B19 TiPt (Pmma), +1.5% uniaxial strain along [001]
functional: MEAM (force field)
remark: without LO-TO splitting
ω_max(Γ): 303 cm⁻¹

AgInSn2 (P4/mmm, no. 123)
functional: PET-OMat-S (machine-learned potential)
cell volume per atom: 24.9 A^3/atom

In4NAs3 (Pmm2), on the lattice of In4NP3
functional: HSE06
electronic DOS in a window of about ±0.2 eV centered on the Fermi energy: 0.017 states/eV per atom

Ta2NbRu (P4/mmm), -2.25% biaxial strain in the (100) plane
functional: rev-vdW-DF2
calculated bandgap energy: 0.00 eV

ZrTaC2 (P4mm, no. 99)
functional: optB88-vdW
remark: doubtful: it includes the strain energy of another functional's geometry
ΔHf: -0.91 eV/atom

Ga3Al2AsSb4 (Imm2, no. 44)
functional: r²SCAN-L
me*: 0.05 m₀

Hf2PtNi (Amm2, no. 38)
functional: PBEsol+DMFT
largest persistent d-electron local moment in the paramagnet: 0.021 Bohr magnetons
highest instantaneous on-site magnetic moment of the d electrons: 1.046 Bohr magnetons
mass enhancement m*/m: 1.042

SrH2PbO2Br2 (Cm)
functional: r²SCAN
me*: 0.58 m₀

KBa2AgBr6 (R3, no. 146)
functional: DD-RSH-CAM
calculated bandgap energy: 6.44 eV

BaSrSn2N4 (I-4), -0.5% uniaxial strain along [110]
functional: r²SCAN
lowest optical phonon frequency at Γ (imaginary shown as negative): 105.4 cm⁻¹
average ε∞: 6.053
orientationally averaged refractive index in the long-wavelength limit: 2.460

Na4BaAs2 (R-3m)
functional: HSE06
cell parameter a: 5.001 Å
unit cell dimension c: 26.22 Å
crystallographic density Dx: 3.325 g cm⁻³
average nearest-neighbor distance: 3.023 Å

Li2AuBr (Fm-3m, no. 225)
functional: r²SCAN
me*: 0.20 m₀